Computed values

- amorphous oxide of Ga and Zn in the atomic ratio 2:1, Ga atom (bonded to 4 O; 3.62 Å from the defect) at an O vacancy (charge +2; the missing O was bonded to 2 Ga and 1 Zn; nearest metals Zn at 1.7 Å, Ga at 2.2 Å, Ga at 2.6 Å, Ga at 3.1 Å and Zn at 3.1 Å): DFT (r2SCAN) (remark: such values missed their lab check; a learned potential made the glass; includes a lasting rearrangement of the glass) C_Q(⁷¹Ga) -23.3 MHz, asymmetry η_Q of the quadrupole coupling tensor 0.02
- tetragonal (P42/nmc) HfO2 with Be on 3.12% of the cation sites and compensating vacancies on 1.56% of the O sites, clamped to the polar phase's (111) plane at 0% biaxial strain, in its own lowest orientation, one quasi-random Hf31BeO63 cell: HSE06 on r2SCAN+rVV10 geometries (remark: not checked against measurements; the tetragonal cell is distorted, and is tetragonal only on average) HOMO energy relative to the polar Pca2_1 film, anion-aligned -0.14 eV, CBM position referenced to the CBM of the polar Pca21 film, using anion alignment 0.62 eV
- Si–N bond-breaking reaction between HF and Si(OH)3-NH2 (silicon nitride in the cluster approximation) under aqueous conditions, 6 additional explicit water molecules, 1 M etchant, associative mechanism: ωB97M-V/C-PCM//B3LYP-D4 (remark: this method missed its lab check; the change with temperature is unreliable; ωB97M-V's Si-N barriers are far below those from measured etch rates) log10(k_Eyring/s⁻¹) per bond at 80 °C with 1 mol/L etchant 7.8
- α-cristobalite SiO2(101) with 4.9 single silanols per nm², band of the Si-O stretch of OH bonded to Ru and Si (one mode per cell) at the reacting site after the step O-Ru(EtCp)* + N2H4 → O-Ru(NHNH2)* + EtCpH (earlier: Ru(EtCp)(dmpd) binds at O-H and loses dmpd as Hdmpd; dmpd = 2,4-dimethylpentadienyl), 1.6 nm² cell: DFT (PBEsol) (remark: such values missed their lab check in r2SCAN+rVV10; the product may have lower forms) harmonic frequency 839 1/cm
- oxidative addition reaction Cu(acac)(g) + HCl(g) → CuH(acac)Cl(g), acac: acetylacetonate: r2SCAN-D4 on a saddle from the learned potential OrbMol-v2 (remark: not checked against measurements; DFT didn't confirm this saddle) triplet transition-state electronic energy versus separated reactants 122.7 kJ mol⁻¹
- interstitial-type O defect near the boundary of non-crystalline Al2O3 on non-crystalline SiO2, 0.7 Å into the amorphous SiO2 from interface 2, bonded to 1 Al + 1 Si at charge +1, bonded to 1 Al + 1 Si at charge -2, Fermi level at the VBM of amorphous Al2O3, against O2 molecules: DFT (r2SCAN) (remark: one site in one model; the defect moves or rebonds away from this site; its depth differs with its charge; not checked against measurements) formation energy of the defect with charge q = -1 1.83 eV, formation energy of the defect with charge q = -2 3.25 eV
- amorphous oxide with a metal composition of In:Ga:Zn = 1:3:2, Zn atom (neighbours O at 1.93, 2.04, 2.04 and 2.13 Å; nearest metal In at 2.97 Å; 3.3 Å from the defect) at an O vacancy holding one H (charge 0; as H on metal; the missing O was bonded to 1 In and 2 Ga; nearest metals Ga at 1.8 Å, Ga at 2.0 Å, In at 2.4 Å, Zn at 3.3 Å and In at 3.6 Å): LAK on r2SCAN geometries (remark: a learned potential made the glass; this form is never the stable one in HSE06) s-projected atomic spin population (PAW sphere) 0.005 electrons, p-projected spin density integrated over the atomic PAW sphere 0.001 electrons, d-projected spin population within the atomic PAW sphere 0.004 electrons
- wurtzite AlN (space group P63mc), Li on Al's site next to Y on Al's site, charge -1, spin 1/2, about Cs symmetry, nucleus: Al with 4 N at 1.84 to 1.91 Å, 1.84 Å from the atom with the most spin, mean of 2 alike: hybrid DFT (HSE06) ²⁷Al quadrupolar coupling constant 4.83 MHz, asymmetry of the EFG tensor 0.82, spin density integrated over the atom's Voronoi cell -0.001 electrons, s-projected spin magnetization within the atom's PAW sphere -0.003 electrons, p-projected spin magnetization within the atom's PAW sphere -0.006 electrons, d-orbital spin population in the atom's PAW sphere 0.004 electrons
- an O vacancy with added F near the interface of amorphous SiO2 on monolayer MoS2, 1.8 Å into the amorphous SiO2 from interface 1: HSE06+D3(BJ) (remark: one site in one model; shallow levels aren't counted; includes a wider rearrangement of the stack) q_stable at E_F = E_V(monolayer MoS2) 1 e, q_stable (E_F = E_CBM of monolayer MoS2) 0.00 e
- Al2Sc (space group No. 227), suspended (110)-oriented film, 1.69 nm in thickness,, conduction along [001] at 300 K, 13 layers of atoms, each face ending in aluminum: DFT (r2SCAN) (remark: not checked against measurements) ballistic electrical conductance per unit width with a rigid -0.2 eV shift of the Fermi level 10.6 G₀/nm, ballistic electrical conductance per unit width with a rigid -0.1 eV shift of the Fermi level 8.82 G₀/nm, ballistic electrical conductance per unit width with a rigid +0.1 eV shift of the Fermi level 8.03 G₀/nm, ballistic electrical conductance per unit width with a rigid +0.2 eV shift of the Fermi level 8.32 G₀/nm
- β-trisilicon tetranitride, Ti_Si–C_Si center, charge +1, spin 1/2, about C1 symmetry, nucleus: N with 2 Si at 1.72 Å and 1 Ti at 1.88 Å, 2.77 Å from the atom with the most spin: r2SCAN on HSE06 geometries (remark: in a test radical the isotropic part was over 25% off the all-electron value) isotropic ¹⁴N hfcc 9.28 MHz, axial part b of the ¹⁴N hyperfine interaction (A∥ = a_iso + 2b) 4.78 MHz
- bare Si0.5Ge0.5(100), with buckled dimers (p(2×2)), Cl atom (bonded to Si of the surface) of reacted TiCl4 (split into Cl3Ti (on Ge and Si) and Cl (on Si)), coverage 0.82 per nm²: PBEsol ΔSCF on r2SCAN+rVV10 geometries (remark: not checked against measurements; one random arrangement of the alloy; other products may be lower) Cl 2p3/2 binding energy minus that of Cl bonded to Ti in gaseous TiCl4 -2.44 eV
- gaseous SnHF, name: fluorohydridotin: binary-encounter-Bethe (BEB) theory on G0W0 levels//ωB97X-D3(BJ) (remark: this method missed its lab check) peak electron-impact total ionization cross section (TICS) 5.61 Å²
- elementary step CH3O* + * → CH3* + O* on Ir(100): rev-vdW-DF2 (remark: not checked against measurements) reaction energy at infinite separation of the adsorbed species -0.19 eV
- amorphous In-Ga-Zn oxide (In:Ga:Zn = 1:2:1), O atom (of a hydroxyl; neighbours Ga at 1.87 Å (which has 4 O), Zn at 2.28 Å (3 O), In at 2.41 Å (6 O); H at 0.973 Å; 0.97 Å from the defect) at interstitial H (charge -1; as a hydroxyl; nearest metals Zn at 2.2 Å, Ga at 2.2 Å, In at 2.7 Å, Zn at 2.8 Å and Ga at 3.1 Å): DFT (r2SCAN) (remark: not checked against measurements; a learned potential made the glass; metals trap two of the electrons, and in HSE06 such forms are almost never as stable as charge +1; without the cell's charged background, about 0.2 eV higher per unit of positive charge; with the core hole its sign may differ) initial-state O 1s binding energy relative to the average for oxygen in the defect-free film 0.75 eV, O 1s binding energy shift without final-state effects, relative to the same atom in the absence of the defect 0.34 eV
- amorphous SiOCN with 11 at.% H (Si40O40N18C10H14 model), reaction Si-N + H2S → Si-SH + H-N of one molecule with one Si-N bond, at one Si–N bond taken as typical, 1.74 Å long and at 107° and 139° to the leaving atom's other bonds, attacked Si coordinated to 3 O and 1 N, leaving N to 1 H and 2 Si: PBE0-D3(BJ) on r2SCAN+rVV10 geometries (remark: the glass is a bond-switching model) computed band gap E_g at Γ of the pristine host (no molecule present) 6.67 eV, computed E_g (supercell, Γ, pre-reaction complex) 6.25 eV
- amorphous oxide of Ga and Zn in the atomic ratio 5:1, O atom (bonded to 3 Ga; 2.75 Å from the defect) at an O vacancy (charge +2; the missing O was bonded to 3 Ga; nearest metals Ga at 1.7 Å, Ga at 2.4 Å, Ga at 2.7 Å, Ga at 2.9 Å and Ga at 3.2 Å): DFT (r2SCAN) (remark: not checked against measurements; a learned potential made the glass; without the cell's charged background, about 0.2 eV higher per unit of positive charge; with the core hole its sign may differ) initial-state O 1s binding energy relative to the average for oxygen in the defect-free film 0.14 eV, O 1s binding energy shift without final-state effects, relative to the same atom in the absence of the defect 0.32 eV
- tetragonal SnO2 (P42/mnm) with 2.08% of the O atoms replaced by I (1.1×10²¹ cm⁻³), neutral dopant superlattice, lattice fixed at the undoped r2SCAN value, C_s site, without SOC: HSE06 on r2SCAN geometries (remark: this method missed its lab check; another form is close in energy, and other methods may prefer it) computed ΔE_g on doping (host-like band edges) 0.025 eV
- hafnium zirconate (space group No. 7), V_O–Si_Hf center, 2Hf+1Zr-coordinated O site (mean 2.11 Å), net spin polarization 1 μB in the +1 charge state and 0 μB in the 0 charge state, +1 state taken in its metastable configuration: hybrid DFT (HSE06) (remark: it has rearranged away from the named sites; one charge is never the lowest (negative U); the host also self-traps holes; such barriers missed their lab check, and real ones can be far lower) classical barrier for hole capture at charge state 0 (configuration-coordinate diagram) 0.42 eV, Marcus barrier height for hole trapping at the defect with charge 0 0.28 eV
- reaction Ru(tmm)(CO)3* + O* → Ru(CH2C(CH)CH2)(CO)3* + OH* on Ru(10-15) precovered with 8.9 O per nm², 1.69 nm² cell, tmm: trimethylenemethane: rev-vdW-DF2 (remark: this method missed its lab check on clean surfaces' barriers; the layer rearranges into a higher form than its reference, and a lower one may exist; an adsorbed state may be short-lived; the layer rearranges into a lower form than its reference; the layer has a lower arrangement that the search missed; the barrier may be far too high, as the path may not begin at the reactant's lowest pose; the search may have missed a lower arrangement of the layer) activation energy relative to the separately adsorbed reactants 1.73 eV
- Ni2Al3 (space group No. 164), C at a vacancy of Ni near Ni on Al's site, substituting one 2d Al atom: DFT (r2SCAN) (remark: another form has nearly the same energy) point-defect relaxation volume from a 180-site supercell calculation -5.8 Å³, d_min(defect–Ni) 1.78 Å, net atomic charge of the C defect atom from Bader analysis -1.99 e
- platinum monosilicide (space group No. 62), brittle cleavage parallel to the (001) crystallographic plane, MnP structure, setting with c > a > b, interlayer spacing 0.98 Å at the cut, Si termination on both surfaces: DFT (r2SCAN) (remark: in r2SCAN the structure is unstable, or nearly so, even before it's strained) rigid decohesion energy at an opening of 1.05 Å 2.226 J/m^2, rigid decohesion energy at an opening of 1.4 Å 2.765 J/m^2, rigid decohesion energy at an opening of 1.9 Å 3.226 J/m^2, rigid decohesion energy at an opening of 2.6 Å 3.492 J/m^2, rigid decohesion energy at an opening of 3.6 Å 3.602 J/m^2, unrelaxed W_sep at large separation 3.648 J/m^2
- otherwise clean InP(110) surface, reaction Ga(C2H5)2* → GaC2H5* + H* + C2H4(g) (β-hydride elimination; the group's β H atom goes to a surface In atom that is bonded to its site) at two bonded surface atoms (In-H and P-Ga(C2H5)2), periodic surface cell, 1.47 nm²: transition-state theory on RPBE//r2SCAN+rVV10 (remark: not checked against measurements; the products lie above the transition state) log10(k/s⁻¹) from the start of the reaction path at 400 °C 0.8, log10(k/s⁻¹) from the start of the reaction path at 550 °C 3.1, log10(k/s⁻¹) from the start of the reaction path at 700 °C 4.7
- monoclinic hafnium(IV) oxide (space group No. 14), In_Hf–Al_Hf center, charge -1, spin 1/2, about C1 symmetry, nucleus: O with 3 Hf at 2.10 to 2.14 Å and 1 O at 2.15 Å, 2.15 Å from the atom with the most spin: r2SCAN on HSE06 geometries (remark: this charge is never the stable one) ¹⁷O C_Q -4.85 MHz, spin density integrated over the atom's Voronoi cell 0.374 electrons
- the reaction cyclo[C(CHCH2)CH(O)CHCHCH]* → cyclo[C(CHCH)CH(O)CHCHCH]* + H* on Rh(100): RPBE//rev-vdW-DF2 (remark: not checked against measurements) reaction energy at infinite separation of the adsorbed species 0.22 eV
- 4H-carborundum (space group No. 186), O_C–N_C center, hexagonal and quasi-cubic C sites, net spin 1 μB at charge 0 and 0 μB at charge -1, metastable configuration at charge 0: HISS (remark: one charge is never the lowest (negative U); it has rearranged away from the named sites; this method missed its lab check) acceptor ionization energy (0/−) 3.04 eV, charge-state transition level (0/−) under the CBM 0.64 eV
- gallium monoarsenide, H_i–B_Ga center, charge 0, spin 1/2, about C3v symmetry, nucleus: B with 1 H at 1.23 Å and 3 As at 2.12 Å, part of the defect, 3.25 Å from the atom with the most spin: r2SCAN on HSE06 geometries ¹¹B quadrupolar coupling constant C_Q -1.36 MHz, spin density integrated over the atom's Voronoi cell 0.119 electrons
- hexagonal boron nitride, V_N–Si_B center, at the measured lattice, charge +1, spin 1/2, about C2 symmetry, nucleus: B with 3 N at 1.42 to 1.45 Å, 2.48 Å from the atom with the most spin, mean of 2 alike: PBEsol on HSE06 geometries a_iso(¹¹B) 7.20 MHz, ¹¹B anisotropic hyperfine constant b (A∥ = a + 2b) 1.08 MHz, ¹¹B quadrupolar coupling constant C_Q 3.54 MHz, spin density integrated over the atom's Voronoi cell 0.007 electrons
- amorphous oxide with a metal composition of In:Ga:Zn = 5:1:6, Ga atom (neighbours O at 1.85, 1.87 and 1.90 Å; nearest metal Zn at 2.78 Å; 1.83 Å from the defect) with the most spin in its sphere at an O vacancy holding one H (charge 0; as H on metal; the missing O was bonded to 1 In, 1 Ga and 1 Zn; nearest metals Zn at 1.7 Å, Ga at 1.8 Å, In at 2.3 Å, Zn at 3.4 Å and Zn at 3.5 Å): HSE06 on r2SCAN geometries (remark: not checked against measurements; a learned potential made the glass; it may ionize in a larger cell; this method's Ga and In couplings were 30 to 70% too small in two measured radicals; the isotropic part lacks core polarization; this form is never the stable one in HSE06) ⁶⁹Ga Fermi-contact hyperfine constant 1828 MHz, smallest-magnitude principal component of the ⁶⁹Ga HFC tensor 1756 MHz, principal ⁶⁹Ga hyperfine coupling constant of intermediate magnitude 1758 MHz, ⁶⁹Ga hyperfine principal value (largest in magnitude) 1969 MHz
- hexagonal lanthanum sesquioxide (space group No. 164), Zr_La–F_O center, charge q = +2, host site O (CN 6, d(O–La) = 2.73 Å): DFT (r2SCAN) (remark: such values missed their lab check, which had only other elements) initial-state La 3d BE shift vs. pristine bulk (one atom, 3.0 Å from defect center) 0.27 eV, lanthanum 3d initial-state core-level shift (CLS) in binding energy with respect to the pristine crystal, for the one atom with the lower value among 2 inequivalent types 3.1 Å from the center of the defect 0.31 eV, initial-state chemical shift of the lanthanum 3d binding energy, referenced to the perfect lattice, for the atom with the higher value of 2 distinct kinds lying 3.1 Å from the centre of the defect 0.39 eV, initial-state La 3d BE shift vs. pristine bulk (one atom, 3.2 Å from defect center) 0.26 eV, initial-state La 3d BE shift vs. pristine bulk (one atom, 4.0 Å from defect center) 0.40 eV, initial-state La 3d BE shift vs. pristine bulk (one atom, 4.2 Å from defect center) 0.17 eV
- InAl3P4 (space group No. 215), Ge_Al defect, ordered phase of the alloy: DD-RSH-CAM (remark: a lower state may be missing; this method missed its lab check on levels) emission bandwidth at room temperature for hole capture by a center of charge 0 0.27 eV
- MoBr4_ad on the Si termination of tetragonal MoSi2(112) already bearing Cl adatoms at an areal density of 8.1 nm⁻², cell cross-section 1.24 nm^2: r2SCAN+rVV10//rev-vdW-DF2 (remark: the same calculation in rev-vdW-DF2 missed its lab check on clean surfaces; the surface itself rearranges; the layer has a lower arrangement that the search missed; may include a further rebuilding of the surface) adsorption energy, with more negative values meaning stronger binding -0.45 eV